Computed values

LiTlCl2 (space group Cmcm), constrained to the LiTlBr2 lattice; r²SCAN; calculated E_g: 3.87 eV
SrGe2Te3 (space group P-3m1); SCAN; formation energy per atom: -0.58 eV atom⁻¹
Pb4CdSTe4 (space group R-3m); HSE06; mean atomic volume: 31.5 Å^3/atom
BaSrZrPdO6 (space group F-43m); PBEsol; elastic-constant Debye temperature T_D: 533.2 K
KRb3Mg4Bi4 (space group I4mm); PBEsol0; mean atomic volume: 34.3 Å^3/atom
TiRhAu (space group C2/c); PBEsol; electronic density of states near the Fermi level (within about 0.2 eV): 0.507 states/eV per atom; Voigt–Reuss–Hill shear modulus: 54.15 GPa; Young's modulus E in the Hill approximation: 149.0 GPa; ν (Hill average): 0.376; aggregate compressional wave velocity V_P: 4.645 km s⁻¹; transverse wave speed c_T in a polycrystalline solid: 2.070 km s⁻¹
TiMoSe2Te2 (space group P-6m2); rVV10; formation energy per atom: -0.49 eV atom⁻¹
TaWCo4 (space group Cmmm); PBEsol; mass density: 13.48 g cm⁻³; average distance from each atom to its closest neighbor: 2.522 Å; a: 4.331 Å; lattice constant b: 7.891 Å; unit-cell edge length c: 4.327 Å; average distance from the Co site to its 8 nearest neighbors: 2.537 Å
lithium orthophosphate (Li3PO4) (space group I-42m); HSE06 (remark: doubtful); m_h* (harmonic average over directions): 7.410 m0
Nb2MoAl (space group Ama2); PET-MAD-S 1.6 (machine-learned potential); lowest ω_opt(Γ) (< 0 if imaginary): 127.4 cm⁻¹
Sr2MgS3 (space group P-3m1); PBEsol; m_h* (harmonic average over directions): 0.488 m0; Voigt–Reuss–Hill shear modulus: 33.66 GPa; Young's modulus E in the Hill approximation: 84.98 GPa; elastic stiffness constant C11: 97.31 GPa; elastic stiffness constant C12: 40.13 GPa
MgCdZnSe3 (space group P3m1); PBEsol; K_0: 53 GPa
SrIn5 (space group F-43m); PBEsol; direction-averaged Drude plasma frequency: 6.242 eV; directionally averaged resistivity–mean free path product: 10.77 10⁻¹⁶ Ω m²
W3Mo (space group Pmm2); PBEsol; electron-phonon mass enhancement parameter λ: 0.288; mean free path of electrons at room temperature: 9.798 nm
Ba2SF2 (space group P-3m1); HSE06; calculated E_g: 4.41 eV
SnZn4Se5 (space group Imm2); PBEsol; lowest ω_opt(Γ) (< 0 if imaginary): 16.60 cm⁻¹